DFT results

formula; symmetry; system; functional; calculated band gap E_g [eV]; experimental value
SnSi5C6; Pm, #6; -; r2SCAN meta-GGA; 1.2; -
titanium(IV) oxide (TiO2); Pnma, #62; (001) face, 4.5 Å thin film; DFT (PBE); 2.1; TiO2 (TiO2(B)): band gap 3.0 eV (n-type)